First-principles data

* gas-phase dissociation iPrCpH⁺ → iPrCp + H⁺, parent molecule: 1-isopropylcyclopentadiene: ωB97M-V//ωB97X-D3(BJ) (remark: not checked against measurements) dissociation energy at 0 K 9.09 eV
* 4H-silicon carbide, Al_Si, most favourable atomic arrangement for each defect charge: r2SCAN meta-GGA (remark: not checked against measurements) (0/-) level relative to the valence band maximum 0.17 eV, pressure dependence of the (0/-1) level above EV, d(ET − EV)/dP 1 meV/GPa, rate of change with pressure of EC − ET for the (0/-1) level 2 meV/GPa; vs experimental value: SiC (4H, P63mc): defect level above the valence band 200 meV (for Al, acceptor, approximate)